First-principles data

With PBEsol, we obtain for ZrAl6 in C2/m an average Zr-site bond length (12 nearest neighbors) of 2.918 angstrom.